Computed values

## Zr₃NbN₄ in R-3m
SG4 results
density of states within about 0.4 eV of the Fermi energy: 0.363 states/eV per atom

## HfV₈W₃ in P3m1, neutral vacant tungsten site (Va_W) (next to 3 Hf, 12 V and 1 W), 36-atom supercell, elemental reference states
optB88-vdW results
remark: doubtful: it includes the strain energy of another functional's geometry
formation enthalpy: 5.33 eV

## Ca₂ScMoO₆ in C2/m
PBEsol results
density of states within about 0.4 eV of the Fermi energy: 0.381 states/eV per atom
spin polarization near EF: 39.04 %
GH: 80.34 GPa
VRH-averaged elastic modulus E: 207.3 GPa
maximum atom-resolved spin moment: 0.417 Bohr magnetons
νH: 0.290

## Mg₃HgSe₄ in Pmn2₁, bismuth at the mercury position (Bi_Hg), 1 out of 4
PBEsol results
net spin magnetization integrated over the cell: 0.926 Bohr magnetons
maximum atom-resolved spin moment: 0.179 Bohr magnetons

## CoNi₄ (110) surface in I4/m, 7.8 Å thick
PBEsol+DMFT results
maximum dynamically screened moment of a d shell in the paramagnetic state: 1.322 Bohr magnetons
max. instantaneous d moment: 1.763 Bohr magnetons
mass enhancement factor: 3.052

## SrRh₂B₂N in I4/mmm, calcium at the strontium position (Ca_Sr), 1 out of 5
AM05 results
remark: doubtful: it includes the strain energy of another functional's geometry
substitution energy E_sub: -0.12 eV

## FePt₄ (100) surface in I4/m, 6.1 Å thick
PBEsol results
magnetization M: 0.83 Bohr magnetons per atom

## CuAgB2F10 in P4
PBEsol results
V/N: 12.0 A^3/atom